Meep, on r2SCAN with the gap of HSE06 predicts that ordered Hf₀.₅Zr₀.₅RhSb (P4̄m2) has an extinction ratio of the wire grid at 365 nm of 50.3 dB and a wire-grid polarizer transmittance at 365 nm of 58 %.
r2SCAN meta-GGA predicts that Li5Ni4GaTi2O12 (C2) has a volume of 9 Å^3/atom.
Boltzmann equation in r2SCAN predicts that ZrGeO₄ (I4₁/amd) (temperature: 300) has a lattice thermal conductivity (κxx + κyy + κzz)/3 at 300 K (r2SCAN, BTE) of 13.92 W m⁻¹ K⁻¹, a r2SCAN BTE phonon thermal conductivity κph in the direction of poorest heat conduction at 300 K of 13.04 W m⁻¹ K⁻¹, a max/min LTC anisotropy at 300 K (DFT-r2SCAN + BTE) of 1.20, an average frequency-normalised phonon linewidth at 300 K (Boltzmann transport, r2SCAN) of 1.37 % and a wave-like tunneling fraction of the lattice thermal conductivity at 300 K from the Boltzmann transport equation with r2SCAN of 3.67 %.
r2SCAN+rVV10 gives Zn₂GeSe₄ (I4̄2m) a B0 of 44 GPa.
r2SCAN meta-GGA predicts that Al₄Na₄Ge₁₂Si₇ (I4̄3m) has a total magnetic moment per atom of 0.0 μB/atom.
r2SCAN+rVV10 predicts that LuSbTe₃(101̄7) surface (R3̄m) has a surface energy per unit area of 0.5 J/m².
r2SCAN meta-GGA gives AlCaSi₄ (R3̄m) a volume of 21 Å^3/atom.
r2SCAN+rVV10 gives Pt2SnS6 (P3m1) a volume of 20 Å^3/atom.
G₀W₀@r2SCAN predicts that SnCu₃ (P6₃/mmc) has a G0W0 electron lifetime at 2 eV of 16.2 fs, an electron IMFP at 2 eV (G0W0) of 14.4 nm, an electron IMFP at 5 eV (G0W0) of 4.1 nm, a hot-hole lifetime at 2 eV (G0W0) of 20.7 fs and a G0W0 hole inelastic mean free path at 2 eV of 6.1 nm.
phonons at Γ and the response to a field (r2SCAN) gives Rh₅TlS₈ (C2/m) (temperature: 600, bands: hse06, carriers: holes, doping: 19) an effective energy of the polar optical phonons of 6 meV.
r2SCAN+rVV10 predicts that Cs₂Ge₂O₃ (I2₁3) has a formation energy of -1.6 eV atom⁻¹.
r2SCAN meta-GGA gives Zn₈MgCa₅O₂N₈ (P6₃mc) a formation energy of -0.9 eV atom⁻¹.
r2SCAN meta-GGA predicts that YO (R3̄m) has a ρ of 4.82 g cm⁻³, a ΔE vs. competing phases of 88 meV per atom, a cohesive energy of the solid of 6.62 eV atom⁻¹ and a total DOS at the Fermi energy of 0.18 per eV per atom.
GGA-PBEsol predicts that Al₃CuNi (Cmcm) has a ρel-ph (T = 300 K, lowest-resistivity direction) of 6.54 uOhm cm, a ratio of the resistivity along the least conductive direction to that along the most conductive of 1.28, a Ziman resistivity ρe-ph at T = 77 K of 0.76 uOhm cm, a temperature coefficient of resistivity (TCR) due to electron-phonon scattering at 300 K of 0.396 % per K, a Drude transport lifetime τtr at T = 300 K of 23.0 fs and an unscreened plasma energy ħω_p calculated with the PBEsol functional of 5.43 eV.
r2SCAN+rVV10 predicts that Sb₂O₃Cl₃ (R32) has a B0 of 45 GPa.
r2SCAN meta-GGA predicts that Pt₃Ir₂P₁₀ (P2₁/c) has a shear modulus of 132 GPa and a Young's modulus of elasticity of 323 GPa.
r2SCANh predicts that Hf₂Ga₃Lu₄CsO₁₅ (P3) has a formation energy of -3.2 eV atom⁻¹.
r2SCAN+rVV10 predicts that Tl3LaS3 (R-3) has a volume of 31 Å^3/atom.
r2SCAN, of the electrons alone, at long wavelengths predicts that Ti₆CoLaSr₁₇Ge₂O₃₆ (I4mm) has a refractive index of 2.140 and a birefringence Δn of 0.095.
r2SCAN+rVV10 gives BiMgLi₂ (Fm3̄m) a B0 of 33 GPa.
r2SCAN meta-GGA predicts that MgZn3O4 (Pm-3m) (remark: without LO-TO splitting) has a highest phonon wavenumber at q = 0 (without LO–TO splitting) of 492 cm-1.
an optimally tuned hybrid (PBE-based, with a spin-orbit correction) predicts that ordered CuGa₀.₅Al₀.₅O₂ (P3̄m1) has a calculated direct–fundamental bandgap difference (optimally tuned hybrid functional) of 1.01 eV.
HSE06 hybrid DFT predicts that Mg₃Se₂O₈F₂ (P2₁/c) has a calculated E_gap of 6.2 eV.
HSE06 hybrid DFT predicts that Ba₄P₆N₁₂S (I4̄3m) has a calculated E_gap of 4.8 eV.